DFT results

formula	case	theory	remark	result
reaction Ru(cymene)(chd)* → Ru(cyclo[C(CH(CH2)(CH3))CHCHC(CH3)CHCH])(chd)* + H* on Ru(10-15)	chd: 1,3-cyclohexadiene, cymene: p-cymene	harmonic transition-state theory on r2SCAN+rVV10//rev-vdW-DF2	the same calculation in rev-vdW-DF2 missed its lab check on barriers	log10 of the forward rate constant in s⁻¹ at 200 °C 6.8; log10 of the forward rate constant in s⁻¹ at 300 °C 7.8; log10 of the forward rate constant in s⁻¹ at 400 °C 8.5; lg(k_rev/s⁻¹) at 300 °C, site-normalised, unit coverages 7.1; log₁₀ of the surface reaction probability per collision from the gas phase at 300 °C 0.0
elementary step SiF2I2* → SiFI2* + F* on the Si-terminated (011) surface of MnP-type RhSi (axes b < a < c)	-	harmonic transition-state theory on r2SCAN+rVV10//rev-vdW-DF2	the same calculation in rev-vdW-DF2 missed its lab check on barriers; the path may rise further; only an estimate, as no saddle converged; further bonds break past the saddle	log10 of the forward rate constant in s⁻¹ at 200 °C 10.2; log10 of the forward rate constant in s⁻¹ at 300 °C 10.6; log10 of the forward rate constant in s⁻¹ at 400 °C 10.8; lg(k_rev/s⁻¹) at 300 °C, site-normalised, unit coverages -2.2; log₁₀ of the surface reaction probability per collision from the gas phase at 300 °C -0.5
the reaction PF* → F* + P* on Al/Rh-terminated RhAl(110)	-	harmonic transition-state theory on optB88-vdW//rev-vdW-DF2	the same calculation in rev-vdW-DF2 missed its lab check on barriers; the path may rise further; only an estimate, as no saddle converged	log10 of the forward rate constant in s⁻¹ at 200 °C 9.8; log10 of the forward rate constant in s⁻¹ at 300 °C 10.2; log10 of the forward rate constant in s⁻¹ at 400 °C 10.6; lg(k_rev/s⁻¹) at 300 °C, site-normalised, unit coverages 8.3
the reaction RhCl2* → RhCl* + Cl* on Rh(211) precovered with 3.7 Cl per nm²	1.07 nm² cell	harmonic transition-state theory on RPBE//rev-vdW-DF2	-	log10 of the forward rate constant in s⁻¹ at 200 °C 7.9; log10 of the forward rate constant in s⁻¹ at 300 °C 8.7; log10 of the forward rate constant in s⁻¹ at 400 °C 9.3; lg(k_rev/s⁻¹) at 300 °C, site-normalised, unit coverages 9.8
Si3H8* + Cl* → SiH3SiH2SiH2* + HCl* on Si-terminated tetragonal MoSi2(112)	-	harmonic transition-state theory on r2SCAN+rVV10//rev-vdW-DF2	the same calculation in rev-vdW-DF2 missed its lab check on barriers	200 °C forward rate constant per site at unit coverages, log10(k/s⁻¹) -2.5; 300 °C forward rate constant per site at unit coverages, log10(k/s⁻¹) 0.1; 400 °C forward rate constant per site at unit coverages, log10(k/s⁻¹) 1.9; lg(k_rev/s⁻¹) at 300 °C, site-normalised, unit coverages 5.0
*WOCl4 + *B → *WOCl3 + *BCl on W(110)	-	harmonic transition-state theory on rev-vdW-DF2	this method missed its lab check on barriers; the barrier may be far too high, as the path may not begin at the reactant's lowest pose	200 °C forward rate constant per site at unit coverages, log10(k/s⁻¹) 6.0; 300 °C forward rate constant per site at unit coverages, log10(k/s⁻¹) 7.2; 400 °C forward rate constant per site at unit coverages, log10(k/s⁻¹) 8.0; lg(k_rev/s⁻¹) at 300 °C, site-normalised, unit coverages 0.7
the reaction SiHN(CH3)2* → N(CH3)2* + SiH* on Si-terminated PtSi(011) (axes b < a < c)	-	harmonic transition-state theory on r2SCAN+rVV10//rev-vdW-DF2	the same calculation in rev-vdW-DF2 missed its lab check on barriers	log10 of the forward rate constant in s⁻¹ at 200 °C 6.2; log10 of the forward rate constant in s⁻¹ at 300 °C 7.5; log10 of the forward rate constant in s⁻¹ at 400 °C 8.3; lg(k_rev/s⁻¹) at 300 °C, site-normalised, unit coverages 7.1
the reaction chd* → cyclo[CH2CHCHCHCHCH]* + H* on Si-terminated C54-TiSi2(111)	chd: 1,3-cyclohexadiene	harmonic transition-state theory on rev-vdW-DF2	this method missed its lab check on barriers	log10 of the forward rate constant in s⁻¹ at 200 °C 7.3; log10 of the forward rate constant in s⁻¹ at 300 °C 8.4; log10 of the forward rate constant in s⁻¹ at 400 °C 9.2; lg(k_rev/s⁻¹) at 300 °C, site-normalised, unit coverages 8.2; log₁₀ of the surface reaction probability per collision from the gas phase at 300 °C -2.9
the reaction AlF2I* → AlFI* + F* on Al/Ni-terminated NiAl(110)	-	harmonic transition-state theory on rev-vdW-DF2	this method missed its lab check on barriers; a bond is so stretched that an adsorbate may be little more than its pieces	log10 of the forward rate constant in s⁻¹ at 200 °C 4.3; log10 of the forward rate constant in s⁻¹ at 300 °C 5.7; log10 of the forward rate constant in s⁻¹ at 400 °C 6.7
Al(Me-amd)I* → AlI* + Me-amd* on the Al/Sc-terminated Al3Sc(111) surface	Me-amd: N,N'-dimethylacetamidinate	harmonic transition-state theory on r2SCAN+rVV10//rev-vdW-DF2	the same calculation in rev-vdW-DF2 missed its lab check on barriers; DFT didn't follow the whole path	log10 of the forward rate constant in s⁻¹ at 200 °C 5.0; log10 of the forward rate constant in s⁻¹ at 300 °C 6.0; log10 of the forward rate constant in s⁻¹ at 400 °C 6.7; lg(k_rev/s⁻¹) at 300 °C, site-normalised, unit coverages 8.9
reaction IrCp(CO)2* + O* → Ir(CO)2* + cyclo[CH(O)CHCHCHCH]* on Ir(211)	-	harmonic transition-state theory on r2SCAN+rVV10//rev-vdW-DF2	the same calculation in rev-vdW-DF2 missed its lab check on barriers; a pose with a barely broken bond is lower; a much lower path may exist; only an estimate, as no saddle converged	200 °C forward rate constant per site at unit coverages, log10(k/s⁻¹) -14.6; 300 °C forward rate constant per site at unit coverages, log10(k/s⁻¹) -9.8; 400 °C forward rate constant per site at unit coverages, log10(k/s⁻¹) -6.5
surface dissociation step SiF2I* + * → SiFI* + F* on Co/Si-terminated CoSi(100)	-	harmonic transition-state theory on optB88-vdW//rev-vdW-DF2	the same calculation in rev-vdW-DF2 missed its lab check on barriers; no saddle was found on the path	log10 of the forward rate constant in s⁻¹ at 200 °C 6.8; log10 of the forward rate constant in s⁻¹ at 300 °C 7.9; log10 of the forward rate constant in s⁻¹ at 400 °C 8.8; lg(k_rev/s⁻¹) at 300 °C, site-normalised, unit coverages 13.1